Simulation summary

formula  case  method  remark  EB for F relative to F_i 5.5 Å into a-Al2O3 (EF at GaAs VBM, EB > 0 bound) [eV]  fluorine binding energy relative to the interstitial 5.5 Å inside amorphous Al2O3, with the Fermi level at the middle of the GaAs band gap (positive if bound) [eV]  fluorine binding energy relative to the interstitial 5.5 Å inside amorphous Al2O3, with the Fermi level at the GaAs conduction band minimum (positive if bound) [eV]
an O vacancy with added F near the interface of Al2O3 on Ga-terminated GaAs(001)  0.1 Å into the amorphous Al2O3 from interface 1, the upper cation-terminated (001) face of GaAs against Al2O3  r2SCAN  one site in one model; includes a wider rearrangement of the stack; a lower structure may be missing; not checked against measurements  0.85  0.85  0.85